Compound & Symmetry & System & Theory & Remark & Result \\
\hline
HfSi$_2$ & Cmcm, No. 63 & unsupported 1.89-nm-thick nanosheet with (110) faces, made, 32 atomic planes, both surfaces truncated at the Si plane 0.38 Å above the next Si plane & RPBE on rescaled r²SCAN geometries & not checked against measurements & E − E$_{bulk}$ per atom (0 K, μ of excess atoms set to that of diamond-cubic Si) 0.150 eV atom⁻¹; surface energy per nominal area at 0 K (excess atoms referenced to diamond-cubic Si) 1.38 J m-2 \\
RuSi & Pm-3m, No. 221 & unsupported 2.27-nm-thick nanosheet with (110) faces, made, 11-atomic-layer-thick film & PBEsol on rescaled r²SCAN geometries & not checked against measurements & energy ΔE above the bulk crystalline phase (T = 0 K) 0.129 eV atom⁻¹; excess energy normalized by the nominal surface area at 0 K 1.89 J m-2 \\
ZrSi$_2$ & Cmcm, No. 63 & unsupported nanowire of diameter 0.83 nm with its axis along [100], made, wire stoichiometry Zr$_4$Si$_8$, 12 atoms in the 1D unit cell & r2SCAN meta-GGA & not checked against measurements; partly reconstructed from the ideal cut & energy ΔE above the bulk crystalline phase (T = 0 K) 0.913 eV atom⁻¹; excess energy normalized by the nominal surface area at 0 K 1.82 J m-2 \\
Pt2Si & I4/mmm & free-standing 1.32 nm thick (101) film, 12 atomic layers, both faces Pt-terminated and cut 0.82 Å above the next Si layer & r2SCAN meta-GGA & not checked against measurements & energy ΔE above the bulk crystalline phase (T = 0 K) 0.205 eV atom⁻¹; excess energy normalized by the nominal surface area at 0 K 1.40 J m-2 \\
Al$_3$Hf & I4/mmm, No. 139 & unsupported nanowire of diameter 0.47 nm with its axis along [100], made, D0₂₂ structure, 4 atoms per repeat, Al$_3$Hf & r2SCAN meta-GGA & not checked against measurements; magnetic here, unlike the bulk, perhaps spuriously & energy ΔE above the bulk crystalline phase (T = 0 K) 1.911 eV atom⁻¹; excess energy normalized by the nominal surface area at 0 K 2.12 J m-2 \\
Pt$_2$Al$_3$ & P-3m1, No. 164 & unsupported nanowire of diameter 0.97 nm with its axis along [0001], made, wire stoichiometry Al$_{14}$Pt$_{10}$, 24 atoms in the 1D unit cell & PBEsol on rescaled r²SCAN geometries & not checked against measurements & E − E$_{bulk}$ per atom (0 K, μ of excess atoms set to that of metallic Pt) 0.674 eV atom⁻¹; 0 K surface excess energy per nominal area with a metallic Pt reservoir for off-stoichiometric atoms 1.64 J m-2 \\
VSi$_2$ & P6$_2$22, No. 180 & unsupported 2.32-nm-thick nanosheet with (0001) faces, made, 11-atomic-layer-thick film & RPBE on rescaled r²SCAN geometries & not checked against measurements & energy ΔE above the bulk crystalline phase (T = 0 K) 0.133 eV atom⁻¹; excess energy normalized by the nominal surface area at 0 K 1.93 J m-2 \\
Ni$_2$Al$_3$ & P-3m1, No. 164 & unsupported nanowire of diameter 1.15 nm with its axis along [2-1-10], made, wire stoichiometry Al$_{19}$Ni$_{12}$, 31 atoms in the 1D unit cell & PBEsol on rescaled r²SCAN geometries & not checked against measurements & E − E$_{bulk}$ per atom (0 K, μ of excess atoms set to that of metallic Al) 0.634 eV atom⁻¹; 0 K surface excess energy per nominal area with a metallic Al reservoir for off-stoichiometric atoms 2.17 J m-2 \\
ScAl & Pm-3m, No. 221 & unsupported nanowire of diameter 0.78 nm with its axis along [110], made, wire stoichiometry Al$_6$Sc$_6$, 12 atoms in the 1D unit cell & r2SCAN meta-GGA & not checked against measurements; magnetic here, unlike the bulk, perhaps spuriously & energy ΔE above the bulk crystalline phase (T = 0 K) 0.981 eV atom⁻¹; excess energy normalized by the nominal surface area at 0 K 1.61 J m-2 \\
OsSi & Pm-3m, No. 221 & unsupported nanowire of diameter 0.79 nm with its axis along [110], made, wire stoichiometry Os$_8$Si$_8$, 16 atoms in the 1D unit cell & PBEsol on rescaled r²SCAN geometries & not checked against measurements & energy ΔE above the bulk crystalline phase (T = 0 K) 1.181 eV atom⁻¹; excess energy normalized by the nominal surface area at 0 K 2.94 J m-2 \\